First-principles data

formula, space group, case, functional, result
TiV2CN2, "P63/mmc, No. 194", spin-orbit: if heavy, "phonons alone in r2SCAN, at 300 K", "phonon-limited resistivity at 300 K 30.39 μΩ cm; mean free path of electrons at 300 K in r2SCAN, with any correction for spin-orbit coupling 12.5 nm"
TaNb2B2, "P4/mbm, No. 127", (211)-oriented surface, DFT (r2SCAN), surface energy 3.28 J/m²
Sn2TeBr2, R-3m, -, hybrid DFT (HSE06), calculated least direct gap 1.56 eV
ZnSc6S4, "Cmcm, No. 63", -, DFT (r2SCAN), volume 18.8 Å³ per atom